Calculated properties

a (001)-oriented Pd2Mg4Ca surface (P42/mnm) (film thickness 4.4 Å) was studied in GGA-PBEsol (remark: doubtful), where its mean density of states in a window of roughly ±0.2 eV centred on E_F equals 0.470 states/eV per atom.